crystal, symmetry, case, theory, remark, result
In2Ga5PAs6, R3m, "neutral O interstitial, 42-atom cell, from the pure elements", MS-PBEl, doubtful: it includes the strain energy of another functional's geometry, E_f -0.90 eV
monoclinic InCuAu3(001), P2_1/c, 8.3 Å thin film, PET-MAD-S 1.6 (machine-learned potential), -, surface energy γ 0.82 J/m2